1. NaTlO2 in P63/mmc, hexagonal, neutral point defect V_O, 32-site supercell, all Δμ = 0 relative to the elemental phases: r²SCAN ΔE_f 2.52 eV
2. Ir4Rh5 in I4/mmm, neutral Rh-on-Ir antisite, 27-atom cell, Rh-rich: r²SCAN ΔE_f -0.04 eV
3. CaSc2MoO6 in R3, neutral Sc-on-Mo antisite, 40-atom cell, from the pure elements: PBEsol ΔE_f -5.63 eV
4. La2H2Cl3I in P3m1, trigonal, neutral point defect F_i, 32-site supercell, all Δμ = 0 relative to the elemental phases: PBEsol+D3(BJ) (remark: doubtful: it includes the strain energy of another functional's geometry) ΔE_f -1.47 eV
5. K2NaCdF6 in I4/m, neutral F vacancy (4-fold site), 30-atom cell, from the pure elements: HSE06 (remark: doubtful: it includes the strain energy of another functional's geometry) ΔE_f -0.53 eV
6. V2Pt9Ag in P4/mmm, tetragonal, neutral point defect v_Pt (site 3 of 4), 24-site supercell, all Δμ = 0 relative to the elemental phases: r²SCAN ΔE_f 1.77 eV
7. In7GaAs6Sb2 in Pm, neutral O interstitial, 32-atom cell, from the pure elements: SOGGA (remark: doubtful: it includes the strain energy of another functional's geometry) ΔE_f -1.33 eV
8. Pt12Pd3Ga in P4/mmm, tetragonal, neutral point defect V_Pt (site 3 of 5), 32-site supercell, all Δμ = 0 relative to the elemental phases: r²SCAN ΔE_f 1.22 eV
9. Au14CuGe in Amm2, orthorhombic, neutral point defect Ge_Au (site 4 of 7), 32-site supercell, all Δμ = 0 relative to the elemental phases: SevenNet-0 (machine-learned potential) (remark: doubtful: it relaxed to a cell whose proportions differ from the given one's by over 8%) ΔE_f 0.15 eV
10. CoAl5 in I4/mcm, neutral Al-on-Co antisite, 24-atom cell, Co-rich: OFR2 (remark: doubtful: it includes the strain energy of another functional's geometry) ΔE_f 3.27 eV
11. YPtZnAl2 in I4mm, neutral Al-on-Pt antisite, 25-atom cell, from the pure elements: HSE06 (remark: doubtful: it includes the strain energy of another functional's geometry) ΔE_f 1.93 eV
12. La2CdZnAs2O2 in P-4m2, tetragonal, neutral point defect V_As, 32-site supercell, all Δμ = 0 relative to the elemental phases: r²SCAN (remark: doubtful) ΔE_f 1.86 eV